First-principles data

At the r2SCAN+rVV10 level, HfSeS2 (P2_1/m) shows a static dielectric constant of 10.3.
According to r2SCAN, LiSbS2 (R-3) has a static dielectric constant of 21.9.
At the r2SCAN+rVV10 level, SnBrF (Cmce) shows a static dielectric constant of 17.6.
According to r2SCAN, Pr2Ta2O7Cl2 (C2/m) has a static dielectric constant of 25.1.